DFT results

crystal & symmetry & method & volume [Å³/atom] \\
\hline
ZnZrMg & P4/nmm, no. 129 & HSE06 & 19.8 \\